{"compound": "Mg2Ge (111) (Fm-3m)/AgCuS (001) (Cmcm)", "method": "r2SCAN+rVV10 with HSE06 band edges", "VBO (film relative to the substrate) [eV]": -0.11, "CBO (film relative to the substrate) [eV]": -0.82}
{"compound": "RuAl on AlGaAs2(001)", "method": "r²SCAN", "interfacial energy γ [J m⁻²]": 1.05}
{"compound": "interface of Ca0.5Pb0.5Sn0.75Ti0.25O3 with KNbO3 (substrate: Ca0.5Pb0.5Sn0.75Ti0.25O3(001))", "method": "a dielectric-dependent hybrid with spin–orbit coupling", "remark": "this method failed a lab check: barrier for electrons", "CBO (second layer relative to the first layer) [eV]": -1.578}
{"compound": "Pmn21 Cu3AsS4(010) on P63/mmc GaS(0001)", "method": "r2SCAN+rVV10 with HSE06 band edges", "VBO (film relative to the substrate) [eV]": 1.10, "CBO (film relative to the substrate) [eV]": -0.21}